Simulation summary

RPBE on r²SCAN+rVV10 geometries run on one Cr atom on suspended graphene with a tetravacancy of one C and its three nearest neighbours, mono-H-terminated at all 6 rim atoms (remark: not checked against measurements; a lower path may be missing; may not be converged; leaving the opening costs more) finished: energy barrier for passing through the monolayer from the landing site = 0.33 eV